Computed values

## TiSi2 (space group Fddd), free-standing 1.07 nm thick (001) film, with a the shortest axis and c the longest, 5 atomic layers, with 5.1 N atoms/nm² adsorbed in an ordered layer on the top face, 300 K, current along [1-10]
DFT-r2SCAN results
remark: not checked against measurements
ballistic conductance per unit width: 4.69 G₀/nm
Sharvin conductance per unit area: 0.341 ×10¹⁵ S/m²
bulk-normalized ballistic conductance per area: 0.548
σ/σ_bulk (same constant τ): 0.306

## [Ga(C3H6NO3)(H2O)4]²⁺ in aqueous solution, octahedral, singlet, ligand bound by 1 amine N and 1 carboxyl O, protonated at alcohol O; ligand, in any protonation state: L-serinate
ωB97M-V/SMD//B3LYP-D4 with no outer waters results
Wiberg bond order between gallium and the coordinated carboxyl oxygen: 0.48
Wiberg index of the gallium–amine nitrogen bond: 0.44
lowest Ga–O(H2O) WBI: 0.37
highest WBI among the Ga–H2O bonds: 0.40

## Si(001)-2x1:H containing one Ge atom in the subsurface position right below the reaction site, reaction SiH4(g) + H* → SiH3* + H2(g) (exchange with a surface group; the molecule's Si atom gives one of its own H atoms to the leaving group, and takes the surface's) at a surface Si atom, surface supercell of 2.36 nm²
r²SCAN+rVV10 results
remark: not checked against measurements
adsorption energy of the reactant before it reacts (negative values mean binding): -0.19 eV
E_rxn (separated products vs. separated reactants): -0.17 eV
pre-desorption reaction energy, from separated reactants to adsorbed products: -0.19 eV
desorption energy of the volatile product: 0.02 eV

## AlMe3 adsorbed on GaN(10-10), with one F on each top Ga and one H on each top N, coverage 1.01 per nm², reacted: split into AlC2H6F (with F from the surface, on F) and CH3 (on Ga), 1 Al-C bond opened
ωB97M-V//r²SCAN+rVV10 results
remark: not checked against measurements; counts from the monomer, though the vapour can be largely dimers; other products may be lower
reactive adsorption energy E_ads vs. gas-phase adsorbate (more negative = stronger binding): -2.77 eV

## the gas-phase dissociative ionization e⁻ + MoCpMe2 → MoMe2⁺ + Cp + 2 e⁻
PBE0-D3(BJ)//ωB97X-D3(BJ) results
remark: not checked against measurements; a ground state's spin is unsure
thermochemical onset at 0 K: 10.59 eV

## 4H-SiC (space group #186), tellurium at the carbon position, 4H, C(k) site, neutral charge state
DFT-r2SCAN results
on-site IFC of Te (softest axis): 20.7 eV/Å²
intermediate principal on-site spring constant k_mid of tellurium: 24.9 eV/Å²
on-site IFC of Te (stiffest axis): 25.6 eV/Å²

## gaseous LaH(vinyl)2, name: hydridodivinyllanthanum
ωB97X-D3(BJ) results
La–H distance (center to ligand): 2.152 Å
La–C distance (center to ligand): 2.451 Å
carbon–lanthanum–carbon angle: 115 deg
angle C-La-H: 113 deg

## two-atom system of uncharged Be and Ar in free space, b = 0 trajectory on the lowest electronic state found, as a function of relative translational energy
scalar-relativistic LDA results
remark: not checked against measurements
distance of closest approach r_0 at E = 1000 eV: 0.2709 Å
distance of closest approach r_0 at E = 3000 eV: 0.1472 Å